* GdOBr (P4/nmm), under biaxial strain of -1% in the (001) plane: HSE06 hybrid DFT largest on-site spin moment 6.848 μB
* ordered SnS1.5Se0.5, two-dimensional crystal, biaxially strained in plane by +2%: DFT (PBEsol) (remark: doubtful) E_vac − E_VBM 6.40 eV